| Crystal | System | Theory | Remark | Result |
|---|---|---|---|---|
| clean Si(100)-p(2×2) with buckled dimers | surface Si atom (bonded to 3 Si, and to N of the adsorbate; 0.4 Å below the adsorbate-free surface's top heavy atom; one of 2 alike) beside intact adsorbed Zr(NMe2)4, at a coverage of 0.85/nm² | r2SCAN on r2SCAN+rVV10 geometries | - | Bader charge of Si (ground state) 0.43 e; Bader charge of Si (with the core hole, counting its charge) -0.49 e |
| dried amorphous SiO₂ surface with strained, exposed Si and a free OH density of 1.4 nm⁻² | surface Si atom (bonded to 4 O, and to O of the adsorbate; 1.5 Å below the adsorbate-free surface's top heavy atom) beside intact adsorbed acetic acid, at a coverage of 0.69/nm² | r2SCAN on r2SCAN+rVV10 geometries | one small patch, and a learned potential made the glass; the surface is metastable, as it has a lower form; at best metastable, as a reacted form is lower | Bader charge of Si (ground state) 3.22 e; Bader charge of Si (with the core hole, counting its charge) 3.32 e |
| amorphous Si₃N₄ slab terminated by NH₂ (4.3 nm⁻²) and NH (4.3 nm⁻²) | surface Si atom (bonded to 3 N, and to F of the adsorbate; 2.4 Å below the adsorbate-free surface's top heavy atom) beside reacted NF3 (split into N2 (with N from the slab, with no bond to the surface), 2 × F (on Si) and HF (with H from the slab, with no bond to the surface)), at a coverage of 0.86/nm² | r2SCAN on r2SCAN+rVV10 geometries | one small patch, and a learned potential made the glass; the surface is metastable, as it has a lower form; other products may be lower | Bader charge of Si (ground state) 3.14 e; Bader charge of Si (with the core hole, counting its charge) 3.23 e |
| 4H-CSi | Cuᵢ defect, 4H polytype, charge +1, atom: Si with 4 C at 1.85 to 1.99 Å and 1 Cu at 2.30 Å, 2.3 Å from the defect | r2SCAN | - | Bader charge of Si (ground state) 2.73 e; change in the Bader charge of Si (from the perfect crystal) -0.04 e |
| bare CoSi₂(111) slab whose topmost trilayer is Si–Co–Si | surface Si atom (bonded to 3 Co and Si, and to Si of the adsorbate; level with the adsorbate-free surface's top heavy atom) beside intact adsorbed SiF2, at a coverage of 0.91/nm² | r2SCAN on r2SCAN+rVV10 geometries | - | Bader charge of Si (ground state) 0.43 e; Bader charge of Si (with the core hole, counting its charge) -0.59 e |